Computed values

According to r2SCAN meta-GGA, Ba2Pd (space group I4/mmm) has a formation energy from the elements of -0.38 eV atom⁻¹.

At the r2SCAN meta-GGA level, Y$_2$MgNi$_2$ (space group P4/mbm) shows a formation energy from the elements of -0.32 eV atom⁻¹.